- Al2In3GaTe2Se4, nanosheet: DFT-PBEsol mean electron mass 0.20 electron masses
- Al2PAs [P3m1], (11-20) surface, 7.9 Å film: HSE06@PBE theoretical band gap 2.46 eV
- Al2Ga2PSb3 [Amm2]: DFT-PBEsol bulk modulus 58 GPa
- MgIn2TiN4 [P-6m2], Cd substituting for In, 1 in 8: DFT (LDA) (remark: doubtful: it includes the strain energy of another functional's geometry) substitution energy 1.42 eV